Calculated properties

Formula & Symmetry & Theory & Result \\
\hline
tetragonal B$_{2}$V$_{3}$ & P4/mbm, No. 127 & DFT-r2SCAN & net spin moment 0.00 μ_B/atom \\
Cu2ZnO4 & Fd-3m & r2SCAN+rVV10 & maximum local magnetic moment 1.04 Bohr magnetons; saturation magnetisation μ_0M_s 0.67 T \\